| compound | symmetry | theory | calculated band gap [eV] |
|---|---|---|---|
| MoF3 (molybdenum trifluoride) | #221 | GGA-PBE | 1.72 |
| LaAlH6 | #166 | r²SCAN | 2.96 |